| crystal | case | method | remark | molecular E$_{ads}$, negative for exothermic adsorption [eV] |
|---|---|---|---|---|
| SiO$_2$(101) (α-cristobalite, NH$_2$ coverage 4.9 nm⁻²) | HfCl4 adsorbed, 1.63 nm² surface unit cell | ωB97M-V//r2SCAN+rVV10 | not checked against measurements; the slab has a lower form; the surface is metastable, as it has a lower form | -1.85 |